Calculated properties

monoclinic silica (P2$_{1}$/c, monoclinic), (001) biaxial strain, ε$_{∥}$ = -2.4%, ε$_{⊥}$ = 0 by non-SCC DFTB (tight binding) → elastic strain energy 1.943 meV per atom, mean biaxial stress (tension positive) -1.067 GPa
tetragonal MoPt$_{3}$Al$_{2}$ (P4/mmm, tetragonal), cell parameters taken from MoRu$_{3}$Al$_{2}$ by HSE12s → density of states N(E) averaged over approximately E$_{F}$ ± 0.2 eV 0.349 states/eV per atom, spin polarization near E$_{F}$ -9.32 %, max. atomic spin moment m$_{s}$ 0.750 μB
monoclinic Cu$_{2}$Ga$_{2}$STe$_{3}$ (C2, monoclinic) by PET-MAD-S 1.6 (machine-learned potential) → elastic-constant Debye temperature T$_{D}$ 247.3 K
monoclinic Cs$_{2}$HSeI (P2$_{1}$/m, monoclinic) by r2SCAN → heat of formation -1.27 eV per atom